First-principles data

At the r2SCAN with spin–orbit coupling + Boltzmann transport with a constant mean free path level, NiSrGe2 (space group Cmcm) (r2SCAN-optimized geometry with lattice parameters c < a < b) (remark: the same calculation in r2SCAN missed its lab check; so anisotropic that a polycrystal's value can lie far from the mean) shows an apparent carrier density 1/(e·abs(⟨RH⟩)) at 295 K of 6.34 ×10²² cm⁻³ and a μH/λ at 295 K (mean free path λ in nm) of 0.711 cm² V⁻¹ s⁻¹. At the LAK + Boltzmann transport with a constant mean free path level, CuZr2S4 (space group Fd-3m) (r2SCAN structure) (remark: the same calculation in r2SCAN missed its lab check) shows an apparent carrier density 1/(e·abs(⟨RH⟩)) at 295 K of 0.761 ×10²² cm⁻³ and a μH/λ at 295 K (mean free path λ in nm) of 3.70 cm² V⁻¹ s⁻¹. At the LAK + Boltzmann transport with a constant mean free path level, OsHfGe (space group P-62m) (cell and coordinates from the r²SCAN meta-GGA) (remark: the same calculation in r2SCAN missed its lab check; so anisotropic that a polycrystal's value can lie far from the mean) shows an apparent carrier density 1/(e·abs(⟨RH⟩)) at 295 K of 0.773 ×10²² cm⁻³ and a μH/λ at 295 K (mean free path λ in nm) of 5.02 cm² V⁻¹ s⁻¹. At the LAK + Boltzmann transport with a constant mean free path level, V2CAs (space group P63/mmc) (r2SCAN structure) (remark: the same calculation in r2SCAN missed its lab check) shows an apparent carrier density 1/(e·abs(⟨RH⟩)) at 295 K of 3.91 ×10²² cm⁻³ and a μH/λ at 295 K (mean free path λ in nm) of 1.36 cm² V⁻¹ s⁻¹. At the r2SCAN + Boltzmann transport with a constant mean free path level, LaPdSb (space group P63/mmc) (r2SCAN structure) (remark: this method missed its lab check; without dispersion, so weakly bound layers or chains may lie too far apart; its Fermi surface is small, so slight doping could change this greatly; the bands' parts of the mean Hall coefficient nearly cancel, so unequal scattering could change even its sign; so anisotropic that a polycrystal's value can lie far from the mean) shows an apparent carrier density 1/(e·abs(⟨RH⟩)) at 295 K of 0.493 ×10²² cm⁻³ and a μH/λ at 295 K (mean free path λ in nm) of 0.843 cm² V⁻¹ s⁻¹. According to HSE06 + Boltzmann transport with a constant mean free path, hexagonal close-packed titanium (cell and coordinates from the r²SCAN meta-GGA) (remark: the same calculation in r2SCAN missed its lab check; the lattice has imaginary phonons at 295 K in one or more functionals) has an apparent carrier density 1/(e·abs(⟨RH⟩)) at 295 K of 4.29 ×10²² cm⁻³ and a μH/λ at 295 K (mean free path λ in nm) of 1.09 cm² V⁻¹ s⁻¹. According to HSE06 + Boltzmann transport with a constant mean free path, Tl (space group Fm-3m) (r2SCAN structure) (remark: the same calculation in r2SCAN missed its lab check; the lattice has imaginary phonons at 295 K in one or more functionals) has an apparent carrier density 1/(e·abs(⟨RH⟩)) at 295 K of 6.10 ×10²² cm⁻³ and a μH/λ at 295 K (mean free path λ in nm) of 1.26 cm² V⁻¹ s⁻¹. According to HSE06 + Boltzmann transport with a constant mean free path, Au3Sr7 (space group P63mc) (cell and coordinates from the r²SCAN meta-GGA) (remark: the same calculation in r2SCAN missed its lab check) has an apparent carrier density 1/(e·abs(⟨RH⟩)) at 295 K of 5.24 ×10²² cm⁻³ and a μH/λ at 295 K (mean free path λ in nm) of 0.315 cm² V⁻¹ s⁻¹. According to PBEsol + Boltzmann transport with a constant mean free path, Sn2RhCa (space group Cmcm) (at the r2SCAN equilibrium geometry, lattice constants ordered a < c < b) (remark: the same calculation in r2SCAN missed its lab check) has an apparent carrier density 1/(e·abs(⟨RH⟩)) at 295 K of 4.06 ×10²² cm⁻³ and a μH/λ at 295 K (mean free path λ in nm) of 0.840 cm² V⁻¹ s⁻¹. According to LAK + Boltzmann transport with a constant mean free path, LaPtIn (space group P-62m) (r2SCAN structure) (remark: the same calculation in r2SCAN missed its lab check) has an apparent carrier density 1/(e·abs(⟨RH⟩)) at 295 K of 2.14 ×10²² cm⁻³ and a μH/λ at 295 K (mean free path λ in nm) of 1.54 cm² V⁻¹ s⁻¹. At the r2SCAN + Boltzmann transport with a constant mean free path level, AuBe5 (space group F-43m) (r2SCAN structure) (remark: this method missed its lab check) shows an apparent carrier density 1/(e·abs(⟨RH⟩)) at 295 K of 4.73 ×10²² cm⁻³ and a μH/λ at 295 K (mean free path λ in nm) of 0.994 cm² V⁻¹ s⁻¹. At the HSE06 + Boltzmann transport with a constant mean free path level, IrYSi3 (space group I4mm) (cell and coordinates from the r²SCAN meta-GGA) (remark: the same calculation in r2SCAN missed its lab check) shows an apparent carrier density 1/(e·abs(⟨RH⟩)) at 295 K of 6.62 ×10²² cm⁻³ and a μH/λ at 295 K (mean free path λ in nm) of 0.447 cm² V⁻¹ s⁻¹.